the study of a defect (r2SCAN, against HSE06's band edges, with one trapped carrier's self-interaction removed) gives interstitial Ca in BeCN2 [I-4m2] a defect's formation energy in mid-gap, under the growth that favours it of 5.57 eV and an interstitial's formation energy in mid-gap, from its element of 1.65 eV.
the study of a defect (r2SCAN, against HSE06's band edges) gives Co on Tl's site in CsTlF4 [Pbcm] a defect's formation energy in mid-gap, under the growth that favours it of 0.23 eV.
the study of a defect (r2SCAN+rVV10, against HSE06's band edges) gives H on S's site in 2H-WS2 [P63/mmc] a defect's formation energy in mid-gap, under the growth that favours it of 2.38 eV.
the study of a defect (r2SCAN+rVV10, against HSE06's band edges) gives Ni in an interstitial position (Ni_i) in MgHg2Te3 [Cc, no. 9] a defect's formation energy in mid-gap, under the growth that favours it of 1.42 eV and an interstitial's formation energy in mid-gap, from its element of 1.31 eV.
the study of a defect (r2SCAN, against HSE06's band edges) gives Ti on the vanadium site (Ti_V) in Zn4V2O9 [P2_1, no. 4] a defect's formation energy in mid-gap, under the growth that favours it of 0.89 eV.
the study of a defect (r2SCAN, against HSE06's band edges) predicts that interstitial Fe in Bi10Mo3O24 [C2] has a defect's formation energy in mid-gap, under the growth that favours it of 1.17 eV and an interstitial's formation energy in mid-gap, from its element of 0.23 eV.
the study of a defect (r2SCAN, against HSE06's band edges) predicts that Li in an interstitial position (Li_i) in Ag2Ga2Se3S [C2, no. 5] has a defect's formation energy in mid-gap, under the growth that favours it of 0.96 eV and an interstitial's formation energy in mid-gap, from its element of -1.28 eV.
the study of a defect (r2SCAN+rVV10, against HSE06's band edges) gives S in an interstitial position (S_i) in BiSbTe3 [R3m, no. 160] a defect's formation energy in mid-gap, under the growth that favours it of 1.21 eV and an interstitial's formation energy in mid-gap, from its element of 0.85 eV.
the study of a defect (r2SCAN, against HSE06's band edges) predicts that Cu in an interstitial position (Cu_i) in Y3InO6 [R-3, no. 148] has a defect's formation energy in mid-gap, under the growth that favours it of 2.21 eV and an interstitial's formation energy in mid-gap, from its element of 2.21 eV.
the study of a defect (r2SCAN, against HSE06's band edges) predicts that Ca on the Ho site (Ca_Ho) in Ho2ZnS4 [Pnma, no. 62] has a defect's formation energy in mid-gap, under the growth that favours it of -0.02 eV.
the study of a defect (r2SCAN, against HSE06's band edges) gives a Be self-interstitial (Be_i) in wurtzite BeO [P6_3mc, no. 186] a defect's formation energy in mid-gap, under the growth that favours it of 4.73 eV and an interstitial's formation energy in mid-gap, from its element of 4.73 eV.
the study of a defect (r2SCAN, against HSE06's band edges) gives interstitial Co in CaLu2O4 [Pnma] a defect's formation energy in mid-gap, under the growth that favours it of 3.81 eV and an interstitial's formation energy in mid-gap, from its element of 3.81 eV.
the study of a defect (r2SCAN+rVV10, against HSE06's band edges) predicts that Zr on the Cu site (Zr_Cu) in Cu2CdGeTe3Se [Cm, no. 8] has a defect's formation energy in mid-gap, under the growth that favours it of 3.36 eV.
the study of a defect (r2SCAN+rVV10, against HSE06's band edges) gives Ni in an interstitial position (Ni_i) in In3GaSb4 [P-43m, no. 215] a defect's formation energy in mid-gap, under the growth that favours it of 2.00 eV and an interstitial's formation energy in mid-gap, from its element of 1.46 eV.
the study of a defect (r2SCAN, against HSE06's band edges) gives Na in an interstitial position (Na_i) in AgHg2GaS4 [I-42m, no. 121] a defect's formation energy in mid-gap, under the growth that favours it of 0.50 eV and an interstitial's formation energy in mid-gap, from its element of -1.50 eV.
the study of a defect (r2SCAN, against HSE06's band edges) predicts that Li in an interstitial position (Li_i) in Cd2Ge2AsP3 [C2, no. 5] has a defect's formation energy in mid-gap, under the growth that favours it of 0.68 eV and an interstitial's formation energy in mid-gap, from its element of -0.61 eV.